GGA-PBE gives TbPdTl (space group P-62m) an E_f of -0.7 eV atom⁻¹.

r2SCAN0 gives Ca2CsF6K (space group P4/mmm) an E_f of -3.8 eV atom⁻¹.

r2SCAN+U+V gives CoF6Mn2 (space group P-31m) (element: Mn) a mean r2SCAN linear-response U of 4.49 eV and an average metal–ligand intersite Hubbard V from linear response (r2SCAN) of 0.98 eV.

r2SCAN+rVV10 predicts that AuLiP2Sr2 (space group Pmma) has a volumetric mass density of 5.47 g cm⁻³, an energy relative to the most stable decomposition products of 18 meV per atom and a cohesion energy of 3.82 eV atom⁻¹.

r²SCAN predicts that Al3F15In2 (space group P-6m2) has a calculated energy band gap of 5.9 eV.

r²SCAN gives Cs2F6GaNa (space group P-3m1) a magnetic moment of 0.0 μB/atom.

r2SCAN+rVV10 predicts that AgGaSiSe4 (space group Pc) has an atomic volume of 24 Å³/atom.

r2SCAN+U gives Fe9MoO16 (space group P3m1) a largest atom-resolved magnetic moment of 3.89 μB, a volume magnetization μ0M of 0.57 T and a FM stabilisation energy against the most favourable competing order of -161.4 meV per magnetic atom.

r2SCAN+rVV10 predicts that Mn3Na2S4 (space group Cm) has a magnetic moment of 0.6 μB/atom.

r²SCAN predicts that NaNb2O4 (space group Pmm2) has an E_f of -2.5 eV atom⁻¹.

GGA-PBE gives BCuNb2S2 (space group P3m1) an atomic volume of 15 Å³/atom.

r2SCAN+rVV10 gives TlAgS2 (space group Pna21) a shear modulus G of 12 GPa and an elastic modulus (E) of 33 GPa.